First-principles data

At the r²SCAN level, MoPt₂Ge₂Si (No. 26) shows a CIELAB lightness of 73, an a* coordinate in CIELAB color space of 1, a b* of 0.00 and a colour coordinate C* (CIELAB) of 1.
According to r²SCAN, Zr₃Ir₄ (No. 148) has a CIELAB lightness of 77, an a* coordinate in CIELAB color space of 1, a b* of 3 and a colour coordinate C* (CIELAB) of 4.